First-principles data

[harmonic transition-state theory on r²SCAN+rVV10//rev-vdW-DF2] loss of one H atom from adsorbed (CH3)3CN to the Mo(110) surface, leaving CH3C(CH2)(CH3)N* and H*, at a chlorine precoverage of 7.1 atoms per nm², 1.12 nm² cell (remark: the same calculation in rev-vdW-DF2 missed its lab check on clean surfaces' barriers; the layer rearranges into a higher form than its reference, and a lower one may exist): log10(k1/s⁻¹), forward step, T = 200 °C = 3.1, log10(k1/s⁻¹), forward step, T = 300 °C = 4.8, log10(k1/s⁻¹), forward step, T = 400 °C = 5.9, lg(k_rev/s⁻¹) at 300 °C, site-normalised, unit coverages = 8.8
[harmonic transition-state theory on RPBE//rev-vdW-DF2] the reaction Ru(CH2CHCHCH2)(PhEt)* + O* → Ru(CH2CHCHCH)(PhEt)* + OH* on Ru(10-15), PhEt: ethylbenzene (remark: a lower path, on which other bonds change too, may exist; a much lower path may exist; further bonds break past the saddle): base-10 logarithm of the per-site forward rate constant in s⁻¹ at 200 °C and unit coverages = -13.1, base-10 logarithm of the per-site forward rate constant in s⁻¹ at 300 °C and unit coverages = -8.7, base-10 logarithm of the per-site forward rate constant in s⁻¹ at 400 °C and unit coverages = -5.6, lg(k_rev/s⁻¹) at 300 °C, site-normalised, unit coverages = -15.3
[harmonic transition-state theory on RPBE//rev-vdW-DF2] reaction H2* + F* → HF* + H* on Ru/Si-terminated CsCl-type RuSi(110): base-10 logarithm of the per-site forward rate constant in s⁻¹ at 200 °C and unit coverages = 1.9, base-10 logarithm of the per-site forward rate constant in s⁻¹ at 300 °C and unit coverages = 3.7, base-10 logarithm of the per-site forward rate constant in s⁻¹ at 400 °C and unit coverages = 5.0, lg(k_rev/s⁻¹) at 300 °C, site-normalised, unit coverages = 7.3
[harmonic transition-state theory on rev-vdW-DF2] reaction Rh(acac)(CO)2* + O* → Rh(CO)2* + CH3C(O)2CHC(CH3)O* on Rh(111), acac: acetylacetonate (remark: this method missed its lab check on barriers; the saddle is only one stage's, and another may be higher; DFT didn't follow the whole path): base-10 logarithm of the per-site forward rate constant in s⁻¹ at 200 °C and unit coverages = -4.2, base-10 logarithm of the per-site forward rate constant in s⁻¹ at 300 °C and unit coverages = -1.2, base-10 logarithm of the per-site forward rate constant in s⁻¹ at 400 °C and unit coverages = 1.0, lg(k_rev/s⁻¹) at 300 °C, site-normalised, unit coverages = 8.9
[harmonic transition-state theory on rev-vdW-DF2] elementary step *SiClI2 → *SiClI + *I on tetragonal-phase MoSi2(110) with mixed Mo/Si termination (remark: this method missed its lab check on barriers; further bonds break past the saddle): log10(k1/s⁻¹), forward step, T = 200 °C = 11.1, log10(k1/s⁻¹), forward step, T = 300 °C = 11.3, log10(k1/s⁻¹), forward step, T = 400 °C = 11.5, lg(k_rev/s⁻¹) at 300 °C, site-normalised, unit coverages = 12.9
[harmonic transition-state theory on r²SCAN+rVV10//rev-vdW-DF2] *CH3N(CH)CH2CH2N(CH3)CH3 → *CH3N(C)CH2CH2N(CH3)CH3 + *H on the Al/Ni-terminated NiAl(110) facet (remark: the same calculation in rev-vdW-DF2 missed its lab check on barriers): log10(k1/s⁻¹), forward step, T = 200 °C = 7.3, log10(k1/s⁻¹), forward step, T = 300 °C = 8.5, log10(k1/s⁻¹), forward step, T = 400 °C = 9.4, lg(k_rev/s⁻¹) at 300 °C, site-normalised, unit coverages = 5.0
[harmonic transition-state theory on optB88-vdW//rev-vdW-DF2] reaction of adsorbed AlH3F with adsorbed TiF3 to give adsorbed TiHF3 and adsorbed AlH2F on Al-terminated γ-TiAl(110) (remark: the same calculation in rev-vdW-DF2 missed its lab check on barriers; a bond is so stretched that an adsorbate may be little more than its pieces; the barrier may be far too high, as the path may not begin at the reactant's lowest pose; the path may not begin at the reactant's pose): base-10 logarithm of the per-site forward rate constant in s⁻¹ at 200 °C and unit coverages = 5.6, base-10 logarithm of the per-site forward rate constant in s⁻¹ at 300 °C and unit coverages = 6.8, base-10 logarithm of the per-site forward rate constant in s⁻¹ at 400 °C and unit coverages = 7.6, lg(k_rev/s⁻¹) at 300 °C, site-normalised, unit coverages = 5.2
[harmonic transition-state theory on r²SCAN+rVV10//rev-vdW-DF2] *CH3N(CH3)CH2CNCH3 → *CH3NCCH2 + *N(CH3)2 on the Si-terminated (111) facet of CoSi2 (remark: the same calculation in rev-vdW-DF2 missed its lab check on barriers): log10(k1/s⁻¹), forward step, T = 200 °C = 6.0, log10(k1/s⁻¹), forward step, T = 300 °C = 7.4, log10(k1/s⁻¹), forward step, T = 400 °C = 8.4, lg(k_rev/s⁻¹) at 300 °C, site-normalised, unit coverages = 0.9
[harmonic transition-state theory on rev-vdW-DF2] the reaction Ir(CH2CHCH)* → Ir* + CH2CHCH* on Ir(111) (remark: this method missed its lab check on barriers; the saddle has no imaginary mode on a rigid slab): log10(k1/s⁻¹), forward step, T = 200 °C = 3.4, log10(k1/s⁻¹), forward step, T = 300 °C = 4.9, log10(k1/s⁻¹), forward step, T = 400 °C = 6.0, lg(k_rev/s⁻¹) at 300 °C, site-normalised, unit coverages = 6.6
[harmonic transition-state theory on RPBE//rev-vdW-DF2] breakdown of CCCC already adsorbed on Al/Sc-terminated Al3Sc(111) into CCC* and adsorbed C: log10(k1/s⁻¹), forward step, T = 200 °C = -2.8, log10(k1/s⁻¹), forward step, T = 300 °C = 0.0, log10(k1/s⁻¹), forward step, T = 400 °C = 2.0
[harmonic transition-state theory on r²SCAN+rVV10//rev-vdW-DF2] SiClOCH(CH3)2_ad → SiOCH(CH3)2_ad + Cl_ad on TiSi2(021) (C49 phase, Si termination, axes b > c > a) (remark: the same calculation in rev-vdW-DF2 missed its lab check on barriers; the surface itself rearranges; the barrier may be too low, as DFT didn't follow the whole path): log10(k1/s⁻¹), forward step, T = 200 °C = 8.9, log10(k1/s⁻¹), forward step, T = 300 °C = 9.5, log10(k1/s⁻¹), forward step, T = 400 °C = 10.0, lg(k_rev/s⁻¹) at 300 °C, site-normalised, unit coverages = 4.1
[harmonic transition-state theory on RPBE//rev-vdW-DF2] Si3H8(a) + I(a) → SiH3SiH2SiH2(a) + HI(a) on NbSi2(10-12) (Si-terminated) (remark: no saddle was found on the path): base-10 logarithm of the per-site forward rate constant in s⁻¹ at 200 °C and unit coverages = -0.6, base-10 logarithm of the per-site forward rate constant in s⁻¹ at 300 °C and unit coverages = 2.2, base-10 logarithm of the per-site forward rate constant in s⁻¹ at 400 °C and unit coverages = 4.1, lg(k_rev/s⁻¹) at 300 °C, site-normalised, unit coverages = 9.1